Computed values

r2SCAN predicts that CsRbMgFeH₆ (P3m1) has an elastic constant C33 of 114.6 GPa, an elastic constant C44 of 7.64 GPa, a νH of 0.251, a speed of sound (longitudinal, polycrystalline) of 3.590 km/s, a speed of sound (shear waves, polycrystal) of 2.070 km/s and a θD from the mean sound velocity of 273.1 K.

HSE06 predicts that ordered Hf₀.₅Ti₀.₅O₂ (P4̄2₁m) (under biaxial strain of -1.6% in the (001) plane) has a theoretical band gap Eg of 4.01 eV. Measurements on Hf0.5Ti0.5O2 (orthorhombic, Pbcn) find an optical gap of 3.42 eV (film, as deposited, indirect allowed transition, XPS Hf:Ti 0.48:0.52, optical absorption).